Calculated properties

Within HSE06, a sheet of PtSe2 (two layers, parallel, Se over a deeper Se) is found to have a calculated smallest direct gap of 1.295 eV.
A nanosheet of WSSe (two monolayers in the same orientation, selenium above tungsten) was studied in LDA (VWN), where its calculated smallest direct gap equals 1.115 eV.